Simulation summary

| Crystal | Space group | System | Theory | Remark | Result |
|---|---|---|---|---|---|
| gas-phase reaction Mn(MeCp)(CO)3 + HF → MnF(CO)3 + MeCpH | - | - | ωB97M(2)//PBE0-D3(BJ) | not checked against measurements; the saddle lies below the separated products; far from the other functionals; the barrier from the reactants' complex may be much higher | enthalpy of activation at 298 K (one step, relative to separated reactants) 214.4 kJ mol⁻¹ |
| Mo | Im-3m, cubic | complex of substitutional Al_Mo with off-centre F_Mo, 108-site supercell, pair separation 3.77 Å, lattice-site separation 4.46 Å, 2 common host neighbors, F coordinated by 5 Mo | r2SCAN meta-GGA | - | d_min(F-Mo) 2.20 Å; offset Δr(F) from the lattice site 1.04 Å |
| hexagonal La2O3 | - | O_i, charge -1, spin 1/2, about C2h symmetry, nucleus: O with 4 La at 2.35 to 2.41 Å and 1 O at 2.47 Å, 2.47 Å from the atom with the most spin, mean of 2 alike | HSE06 hybrid DFT | this charge is never the stable one | principal component of A(¹⁷O) with the smallest absolute value -3.37 MHz; intermediate-magnitude principal value of the ¹⁷O hyperfine tensor -3.50 MHz; ¹⁷O A-tensor eigenvalue of largest magnitude -58.8 MHz; A_iso^core(¹⁷O) 15.9 MHz |
| substitutional Cl on the Se site in freestanding 2H-WSe2 monolayer | - | - | r²SCAN+rVV10 | a lower bound, as the guest's own compounds aren't counted; not checked against measurements | E_f (q = 0, W-rich, μ_Cl from Cl2 gas) 0.29 eV; E_f (q = 0, Se-rich, μ_Cl from Cl2 gas) 1.10 eV |